Calculated properties

Task: estimate the r2SCAN meta-GGA result for a boron substitutional on nitrogen (BN) in orthorhombic tantalum(V) nitride (at the 4c position, 4 × Ta at ⟨d⟩ = 2.14 Å).
Answer: minimum B–N interatomic distance in charge state +4 1.47 Å and displacement of B from the lattice site in charge state +4 3.20 Å